First-principles data

optB88-vdW gives Ag₂Cu₂Zn (R3̄m) (lattice parameters set to Pt₂Cu₂Zn values) a density of states within about 0.2 eV of the Fermi level of 0.260 states/eV per atom.